Computed values

amorphous InGaZnO4, O atom (bonded to 1 In, 1 Ga and 2 Zn at 1.91 to 2.19 Å), defect-free, quenched sample 3 by r2SCAN with semicore states (remark: such values missed their lab check; a learned potential made the glass) → ¹⁷O quadrupole coupling constant (C_Q) 2.57 MHz